Simulation summary

At the LDA level, an atomically thin sheet of ZrSeHI (remark: doubtful) shows an electron affinity of 2.77 eV.
According to MGGAC, a sheet of Sb2SSe2 has an electron affinity of 4.66 eV.
According to HSE06, an atomically thin sheet of PbAt2 (2L, θ = 0°, At aligned over a deeper At atom) has an electron affinity of 3.77 eV.
According to PBEsol+D3(BJ), an atomically thin sheet of GaAlSeS (bilayer, 180° twist, Se on top of Se) (remark: doubtful) has an electron affinity of 3.66 eV.
According to r2SCAN+D3(BJ), an atomically thin sheet of CdBr2 (cadmium dibromide) (2L, θ = 0°, Br aligned over a deeper Br atom) has an electron affinity of 3.86 eV.
At the LDA level, an atomically thin sheet of CaMgSbI (2L, θ = 180°, I atop Ca) shows an electron affinity of 3.96 eV.
At the HISS+SOC level, an atomically thin sheet of LuOBr (lutetium oxide bromide) (parallel bilayer, Br-on-Lu stacking) shows an electron affinity of 2.80 eV.
At the LDA level, an atomically thin sheet of GeP (germanium monophosphide) shows an electron affinity of 4.72 eV.
At the rev-vdW-DF2 level, an atomically thin sheet of Pb2Bi2S5 (2L, θ = 0°, S aligned over a deeper S atom) shows an electron affinity of 5.45 eV.
At the HSE06 level, an atomically thin sheet of CaTlSCl (2L, θ = 180°, Tl atop S) (remark: doubtful) shows an electron affinity of 6.09 eV.
At the rev-vdW-DF2 level, an atomically thin sheet of Po3Bi2 (2L, θ = 0°, Po aligned over a deeper Po atom) shows an electron affinity of 4.81 eV.
According to r2SCAN+D3(BJ), an atomically thin sheet of Te2As2S has an electron affinity of 3.88 eV.
At the TASK level, an atomically thin sheet of Sb2S2Te (bilayer, 180° twist, S on top of S) shows an electron affinity of 4.40 eV.
At the r2SCAN+D3(BJ) level, an atomically thin sheet of BSe (boron monoselenide) (bilayer, 180° twist, Se on top of Se) shows an electron affinity of 2.95 eV.
According to HSE06@PBE, an atomically thin sheet of In2SeS (two stacked monolayers, same orientation, sulfur over hollow sites) (remark: doubtful) has an electron affinity of 4.20 eV.
According to r2SCAN+rVV10, an atomically thin sheet of Ca2In2S5 (parallel-stacked bilayer, S on top of S) has an electron affinity of 4.67 eV.
According to LDA, a sheet of Sc2Se3 (two layers, parallel, Se over a deeper Se) has an electron affinity of 5.14 eV.
At the r2SCAN-L level, an atomically thin sheet of InGaSSe2 (remark: doubtful) shows an electron affinity of 4.00 eV.
According to rev-vdW-DF2, an atomically thin sheet of MgSnSi2O6 (parallel bilayer, Sn-on-Mg stacking) (remark: doubtful) has an electron affinity of 1.58 eV.
According to rVV10, an atomically thin sheet of NiO2 (nickel(IV) oxide) has an electron affinity of 7.03 eV.
According to LDA, an atomically thin sheet of GaSe (gallium monoselenide) (bilayer, 180° twist, Se on top of Se) has an electron affinity of 4.17 eV.
At the LDA+SOC level, a sheet of SnAt2 shows an electron affinity of 4.17 eV.
At the LDA level, an atomically thin sheet of SiP (silicon monophosphide) shows an electron affinity of 4.71 eV.
At the LDA level, a sheet of SiS2 (two layers, turned 180°, S over S) shows an electron affinity of 5.33 eV.